CaHgC2O6 (R-3, rhombohedral) | PBEsol | C13 65.22 GPa | C33 80.27 GPa | C44 21.73 GPa | Poisson's ratio (Voigt–Reuss–Hill average) 0.382 | polycrystalline longitudinal sound velocity 4.800 km s⁻¹ | transverse acoustic velocity v_T in polycrystalline form 2.096 km s⁻¹
Al3P2As (P3m1, trigonal) | PBE | C13 36.89 GPa | C33 155.0 GPa | C44 40.53 GPa
Cd2BeS2Se (P3m1, trigonal) | PBE | C13 40.39 GPa | C33 125.2 GPa | C44 17.78 GPa
Mg3SeTe2 (I-4m2, tetragonal) | LDA | C13 36.71 GPa | C33 49.23 GPa | C44 18.16 GPa | Poisson's ratio (Voigt–Reuss–Hill average) 0.357 | polycrystalline longitudinal sound velocity 4.025 km s⁻¹ | transverse acoustic velocity v_T in polycrystalline form 1.897 km s⁻¹
TiNbB2 (P4/mmm, tetragonal) | PBE | C13 75.45 GPa | C33 460.8 GPa | C44 92.70 GPa | direction-averaged Drude plasma frequency 6.076 eV | in-plane Drude plasma frequency 6.046 eV | ω_p ∥ c 6.135 eV
ordered In0.5Ga0.5S (R3m, rhombohedral) | PBE+D3(BJ) | C13 11.67 GPa | C33 37.20 GPa | C44 11.78 GPa | Poisson's ratio (Voigt–Reuss–Hill average) 0.241
ordered Ge0.2Si0.8C (I-4, tetragonal) | PBEsol | C13 132.4 GPa | C33 377.2 GPa | C44 232.2 GPa | Poisson's ratio (Voigt–Reuss–Hill average) 0.172 | calculated Vickers hardness (empirical relation) 27.09 GPa | polycrystalline longitudinal sound velocity 10.89 km s⁻¹
HfTaSi2 (P4/mmm, tetragonal) | LDA | C13 41.38 GPa | C33 388.8 GPa | C44 28.49 GPa | Poisson's ratio (Voigt–Reuss–Hill average) 0.321 | polycrystalline longitudinal sound velocity 4.880 km s⁻¹ | transverse acoustic velocity v_T in polycrystalline form 2.506 km s⁻¹
infinite-layer CaCuO2 | PBE | C13 26.95 GPa | C33 181.5 GPa | C44 36.47 GPa | Poisson's ratio (Voigt–Reuss–Hill average) 0.269 | polycrystalline longitudinal sound velocity 6.704 km s⁻¹ | transverse acoustic velocity v_T in polycrystalline form 3.770 km s⁻¹
LuAl3O6 (R3) | PBEsol | C13 102.8 GPa | C33 313.5 GPa | C44 103.6 GPa | Poisson's ratio (Voigt–Reuss–Hill average) 0.273 | polycrystalline longitudinal sound velocity 7.510 km s⁻¹ | transverse acoustic velocity v_T in polycrystalline form 4.199 km s⁻¹
PBr3 (P6_3, hexagonal) | LDA | C13 19.19 GPa | C33 31.02 GPa | C44 14.51 GPa | Poisson's ratio (Voigt–Reuss–Hill average) 0.287
MgGeNBi (P3m1, trigonal) | PBE | C13 28.40 GPa | C33 60.42 GPa | C44 2.46 GPa | Poisson's ratio (Voigt–Reuss–Hill average) 0.386
Al3PAs2 (P3m1, trigonal) | revPBE+D3(BJ) | C13 41.98 GPa | C33 161.9 GPa | C44 39.54 GPa | Poisson's ratio (Voigt–Reuss–Hill average) 0.267 | calculated Vickers hardness (empirical relation) 6.811 GPa | polycrystalline longitudinal sound velocity 6.466 km s⁻¹
Ga3PAs2 (P3m1, trigonal), in the unit cell of In3PAs2 | PBEsol (remark: doubtful) | C13 -2.65 GPa | C33 67.29 GPa | C44 28.52 GPa
HgInGaTe4 (I-4) | r²SCAN | C13 23.63 GPa | C33 41.13 GPa | C44 22.17 GPa | Poisson's ratio (Voigt–Reuss–Hill average) 0.272 | polycrystalline longitudinal sound velocity 2.780 km s⁻¹ | transverse acoustic velocity v_T in polycrystalline form 1.556 km s⁻¹
ordered YSc0.5Ga0.5N2 (R-3m, rhombohedral) | PBE | C13 84.65 GPa | C33 343.9 GPa | C44 73.23 GPa